Calculated properties

α-cristobalite SiO2(101) with 4.9 single silanols per nm², band of the antisymmetric C-H stretch of CH3 bonded to Si (2 modes per cell) at the reacting site after the step O-H* + SiMe2(NMe2)2 → O-SiMe(NMe2)2* + CH4, 1.6 nm² cell / PBEsol (remark: not checked against measurements; the product may have lower forms; rough, from few k-points) / sum of the two in-plane components of the infrared intensity per cell: 2.8 km/mol
interstitially incorporated Al in H-containing amorphous SiOCN (11% H), charge +3, Fermi level at mid-gap, mean over cells' lowest sites / r²SCAN+rVV10 on r²SCAN geometries (remark: not checked against measurements; the glass is a bond-switching model; the glass settled further in some cells) / solution energy relative to bulk Al: 4.29 eV / solution energy relative to an isolated Al atom: 0.55 eV
bare monoclinic HfO2(001) substrate, ordered monolayer of the phosphonic acid C8H19O3P (R-PO(OH)2 → RPO3H* + H*, R = octyl, H* on a surface anion), 3.79 molecules per nm², 1 per cell / optB88-vdW on rev-vdW-DF2 geometries (remark: this kind of calculation missed its lab check; such changes were mostly too negative) / work function change upon coating (vacuum level shift, no band bending): -1.53 eV
dipolar dissociation (DD) channel e⁻ + RuCl(OH) → [OH]⁻ + [RuCl]⁺ + e⁻ (gas phase) / CCSD(T)//ωB97X-D3(BJ) (remark: not checked against measurements) / 0 K thermochemical threshold energy: 10.27 eV
gas-phase ion-pair formation e⁻ + GaMe2(OAc) → GaMe(OAc)⁺ + CH3⁻ + e⁻ / B2GP-PLYP-D3(BJ)//ωB97X-D3(BJ) (remark: not checked against measurements) / 0 K thermochemical threshold energy: 9.65 eV
the gas-phase dissociation GaMe2F → GaMeF + CH3 / ωB97M-V//ωB97X-D3(BJ) (remark: not checked against measurements) / bond dissociation energy (BDE) at 0 K: 3.21 eV
clean (10-10)-oriented GaN surface, reaction NH2N(CH3)2(g) → NH2* + N(CH3)2* (dissociative adsorption; NH2 goes to the N atom and N(CH3)2 to the Ga atom) at two top atoms that surface each other across a trough (bare Ga and bare N), 1.32 nm² cell / transition-state theory on r²SCAN+rVV10 (remark: this method missed its lab check on barriers) / log rate (base 10, s⁻¹ per free site) with the gas at 1 Torr as the initial state, at 700 °C: 0.0 / log rate (base 10, s⁻¹ per free site) with the gas at 1 Torr as the initial state, at 900 °C: 0.3 / log rate (base 10, s⁻¹ per free site) with the gas at 1 Torr as the initial state, at 1100 °C: 0.6 / lg(k/s⁻¹), adsorbed state → TS, at 700 °C: 2.0 / lg(k/s⁻¹), adsorbed state → TS, at 900 °C: 4.2 / lg(k/s⁻¹), adsorbed state → TS, at 1100 °C: 5.8
Ge (space group Fd-3m, no. 227), interstitial copper atom at a 90° Shockley partial dislocation, Burgers vector 1/6⟨112⟩, line along ⟨110⟩, glide plane (111), core structure: glide set, with the double-period reconstruction, one defect per 16.1 Å of line / HSE06 on r²SCAN geometries (remark: the same calculation in r2SCAN missed its lab check in Si; an electronic state is unsure) / dislocation binding energy for a Fermi level 0.04 eV above the valence band maximum, positive if attractive: 0.49 eV / dislocation binding energy for a Fermi level 0.61 eV above the valence band maximum, positive if attractive: 0.95 eV